Simulation summary

The reaction CH3* + H* → CH4(g) (recombinative desorption) at two neighbouring top atoms (Ge-CH3 and Ge-H) on otherwise hydrogen-terminated Ge(111) surface (1.25 nm² cell) was studied in transition-state theory on HSE06-D3(BJ)//r2SCAN+rVV10 (remark: r2SCAN+rVV10 missed its lab check on barriers), where its log10 of the rate constant in s⁻¹ at 300 °C equals -9.9, its log10 of the rate constant in s⁻¹ at 400 °C equals -6.4 and its log10 of the rate constant in s⁻¹ at 500 °C equals -3.9.
the B1-TiN(111)/fcc-Ir(111) interface with N-terminated TiN (listed from the bottom up, matched at 13:16 surface cells, strained by up to 0.4%, each crystal's close-packed rows turned from the last one's by 14°) was studied in r2SCAN (remark: an idealized interface), where its net Bader charge per unit area of the lower TiN equals -3.1 e/nm² and its net charge per unit area of the top Ir from Bader analysis equals 3.1 e/nm².
lanthanum-doped Al0.67Sc0.33N, rocksalt phase, doping level 4.17% of cation sites (stress-free, one quasi-random Al30Sc16La2N48 cell) was studied in PBEsol (remark: not checked against measurements), where its cell parameter a equals 4.282 Å.
An O atom (neighbours Ga at 1.85 Å (which has 4 O), Ga at 1.86 Å (3 O), In at 2.16 Å (5 O); 2.89 Å from the defect) at an O vacancy (charge +1; the missing O was bonded to 3 Ga; nearest metals Ga at 2.0 Å, Ga at 2.0 Å, Ga at 2.4 Å, In at 3.4 Å and Ga at 3.7 Å) in amorphous oxide of In and Ga in the atomic ratio 1:1 was studied in LAK on r2SCAN geometries (remark: not checked against measurements; a learned potential made the glass; it may ionize in a larger cell; this form is never the stable one in HSE06), where its one-third of the trace of the ¹⁷O hyperfine tensor equals -95.0 MHz, its smallest-magnitude principal value of the ¹⁷O hyperfine tensor equals -87.0 MHz, its ¹⁷O hyperfine tensor eigenvalue of second-largest magnitude equals -87.0 MHz and its ¹⁷O hyperfine principal value (largest in magnitude) equals -111 MHz.
Within RPBE, a single ruthenium adatom on Cu(111) whose surface layer is a quarter Pd (remark: the same calculation in r2SCAN+rVV10 missed its lab check on metal adatoms; the added element's arrangement is assumed) is found to have an E_ads (vs. isolated atom, negative = bound) of -2.673 eV.
Tc_Mg in periclase (MgO) (in its lowest form at each charge) was studied in r2SCAN (remark: not checked against measurements), where its relaxation volume (charge state +2, electron reservoir at the VBM) equals 5.7 Å³ and its relaxation volume ΔV_rel of the +2 charge state, Fermi energy at the conduction band edge equals 25.3 Å³.
an m-HfO2 (011) slab in vacuum (P21/c, 8 cation layers) (with 1 × (O added as a peroxide) on each face per 37 Å² cell) was studied in r2SCAN on r2SCAN+rVV10 geometries (remark: not checked against measurements), where its surface energy (mean of both faces, relative to the crystal and free O2 at 0 K) equals 1.8 J m⁻², its energy above the monoclinic bulk (space group P21/c), with O2 referenced to the free molecule at 0 K equals 525.1 meV per cation, its oxygen adsorption energy E_ads per adatom in the peroxo configuration, with respect to the clean film and O2 (exothermic if negative) equals 0.125 eV and its unsigned vacuum potential jump ΔV_vac between opposite faces equals 0.00 eV.
An ordered monolayer of the alkyne C14H26 (R-C≡CH → RCC* + ½ H2, R = dodecyl) on clean Co(0001) single-crystal surface was studied in rev-vdW-DF2 (remark: this kind of calculation missed its lab check), where its most favourable monolayer density in terms of energy per molecule (of 3.81, 4.76 and 5.44) equals 4.76 molecules/nm².
The reaction Ru(PhEt)(Et-chd) → RuC8H12* + C8H10* (Ru(PhEt)(Et-chd) = (1-ethyl-1,4-cyclohexadiene)(ethylbenzene)ruthenium) on OH-terminated amorphous Ta2O5 (4.7 OH nm⁻²) (1.27 nm² cell) was studied in optB88-vdW//r2SCAN+rVV10 (remark: not checked against measurements; one patch of a glass that a learned potential made; the slab has a lower form), where its ΔE, separated reactants → adsorbed products, annealed surface equals -0.69 eV.
Within r2SCAN molecular dynamics, a primary knock-on nitrogen atom in Si3N4 (β-Si3N4 structure, off the threefold axes, bonded to 3 Si, 182-atom cell at 0 K, kicked along [-0.5 1 -0.5 -0.02], 62° from pointing at a bonded neighbour, on a line that passes 0.0 Å from the N atom 4.8 Å ahead) (remark: not checked against measurements) is found to have a stored defect energy after relaxation (29.7 eV PKA) of 10.05 eV.
Within transition-state theory on r2SCAN+rVV10, the reaction Ru(tmm)(CO)3 → Ru(tmm)(CO)2* + CO* (Ru(tmm)(CO)3 = tricarbonyl(trimethylenemethane)ruthenium) at a full inhibitor layer of butylphosphonic acid (bound by BuPO3H2 → PC4H10O3* + ½ H2; 5.6 per nm²), less one molecule per cell, on bare TiN(100) (1.78 nm² cell, gas at 10 Pa) (remark: not checked against measurements; from a constrained structure, not a true saddle; with estimated vibrations) is found to have an Arrhenius activation energy Ea with the adsorbed state as initial state, T = 250 °C of 3.80 eV, a log10 of the prefactor of the reaction from the adsorbed state in s⁻¹ at 250 °C of 11.3, a common logarithm of the forward reaction rate coefficient (per second, from the adsorbed state) at 250 °C of -25.3 and a log10 of the fraction of impinging molecules that react at 250 °C of -38.8.
A C atom (in C7H6O; bonded to 3 C) of reacted benzaldehyde (inserted into a surface Si-O bond) on dehydrated amorphous SiO2 with strained, exposed Si sites and 1.4 free OH/nm² (coverage 0.69 per nm²) was studied in r2SCAN on r2SCAN+rVV10 geometries (remark: one small patch, and a learned potential made the glass; the surface is metastable, as it has a lower form; other products may be lower), where its Bader atomic charge q(C) in the electronic ground state equals 0.01 e, its Bader charge on C in the core-hole state, including the charge of the hole equals -1.21 e and its adsorbate's uptake of Bader electrons in response to core ionisation (overstates the charge transfer) equals 0.12.